DFT results

With r2SCAN-D4//ωB97X-D3(BJ), we obtain for the gas-phase ligand exchange SnH3(CH3) + AlH3 → SnH4 + AlH2(CH3) (remark: not checked against measurements) an enthalpy of activation at 298 K (singlet pathway, from separated reactants) of 25.0 kJ/mol.

With DFT-r2SCAN, we obtain for an In atom (bonded to 5 O at 2.07 to 2.26 Å) in a-InZnO (In:Zn = 5:1) (pristine, quenched model 3) (remark: such values missed their lab check, which had only other elements; a learned potential made the glass) a QCC C_Q for In-115 of 185 MHz and a ηQ of 0.75.

With DD-PBE0 on r2SCAN geometries, we obtain for Ni interstitial in a-MgSiO₃ (mean of per-cell minimum-energy sites) (remark: not checked against measurements; a learned potential made the glass) an E(+/2+) - E_VBM of 4.25 eV and an E(−/+) - E_VBM of 5.75 eV.

Calculations on the gas-phase oxidative addition RhCp(CO) + PH3 → RhH(PH2)Cp(CO) with ωB97X-D3(BJ) yield a q(Rh) (Hirshfeld, product) of 0.28 e.